DFT results

PBEsol on HSE06 geometries gives a nearest-neighbor H$_\text{i}$–N$_\text{O}$ pair in monoclinic zirconia (charge -1, spin 1/2, on the O site with 3 Zr at a mean 2.09 Å, about C1 symmetry, nucleus: Zr with 7 O at 2.05 to 2.30 Å, 5.77 Å from the atom with the most spin) (remark: hardly checked against measurements for such a metal; this charge is never the stable one; much of the isotropic part may be the PAW potential's error; the isotropic part is numerically unsure by about 3 MHz; the orbital term is left out, and may be large; the isotropic part lacks core polarization) an isotropic ⁹¹Zr hyperfine coupling a of -5.88 MHz. RPBE on rescaled r2SCAN geometries predicts that a freestanding 2.32-nm-thick (110)-oriented thin film of ruthenium aluminide (RuAl) in Pm-3m, No. 221 (11-layer slab) (remark: not checked against measurements) has an excess energy over the bulk crystal (0 K) of 0.151 eV/atom and an excess energy per nominal surface area (0 K) of 2.07 J/m². r2SCAN+rVV10//rev-vdW-DF2 predicts that the reaction Ti(N(CH3)2)3(Cp)* → Ti(CH3NCH2)(N(CH3)2)2(Cp)* + H* on Al-terminated Al3Ti(110) (remark: this method puts whole depositions too far uphill; may include the slab's own magnetism) has a reaction energy (each species adsorbed separately) of 0.28 eV. LAK on r2SCAN geometries predicts that a Zn atom (neighbours O at 1.97, 1.99 and 1.99 Å; H at 1.63 Å; nearest metal Zn at 2.84 Å; 1.63 Å from the defect) at interstitial H (charge -1; as H on metal; nearest metals Zn at 1.6 Å, Zn at 1.7 Å, Ga at 3.1 Å, In at 3.3 Å and In at 3.3 Å) in amorphous phase of In-Ga-Zn-O with 3:1:2 cation stoichiometry (remark: such values missed their lab check; a learned potential made the glass; usually not the lowest form at this charge; the sign means little, as η is near 1) has a quadrupole coupling C_Q of ⁶⁷Zn of 13.2 MHz and a field-gradient asymmetry η of 0.91. r2SCAN+rVV10 + transition-state theory with a kT/h prefactor predicts that a Si dangling bond (backed by three Si, a centre of the Pb family) near the interface of Si(110)/SiO$_2$ system (0.8 Å into the Si from interface 2, total charge 0, reaction: Si• + H2 → Si-H + H) (remark: one path at one site in one model; the released atom ends up bonded, not free; the same calculation in HSE06 missed its lab check) has a log10 of the zero-point-corrected forward rate per second (at 125 °C) of 1.5, a log10 of the zero-point-corrected forward rate per second (at 400 °C) of 6.4, a log10 of the zero-point-corrected reverse rate per second (at 125 °C) of 10.8 and a log10 of the zero-point-corrected reverse rate per second (at 400 °C) of 11.9. ωB97M-V/C-PCM//B3LYP-D4 with no outer waters gives the half-reaction [Ru(OH)$_3$(H$_2$O)$_3$]⁺(aq) + H⁺(aq) + e⁻ → [Ru(OH)$_2$(H$_2$O)$_4$]⁺(aq) (remark: the same calculation in ωB97M-V/SMD missed its lab check) a standard reduction potential vs SHE of 1.12 V. r²SCAN gives W on Hf's site next to a vacancy of Zr in HfZrO4 in Pc (an ordered alloy, in its lowest form at each charge) (remark: the supercell may bias an open shell's anisotropy; not checked against measurements) a slope of the formation energy with tensile biaxial strain in the (001) plane (charge -3, Fermi level at the valence band top) of -33 meV/% and a slope of the formation energy with tensile strain under uniaxial stress along [100] (charge -3, Fermi level at the valence band top) of 42 meV/%. r2SCAN+rVV10 predicts that the reaction O-H* + O-Si(nPr)(OMe)2* → (O)2Si(nPr)(OMe)* + MeOH (later ligand exchange; following O-H* + Si(nPr)(OMe)3 → O-Si(nPr)(OMe)2* + MeOH; the grafted Si is bonded to one O of the surface) on a-SiO$_2$ with 4.1 OH/nm² (surface supercell of 1.45 nm²) (remark: this method missed its lab check on barriers; one patch of a glass that a learned potential made; the saddle covers only part of the step) has an activation barrier of 1.21 eV and a reverse barrier (from the adsorbed products) of 0.86 eV.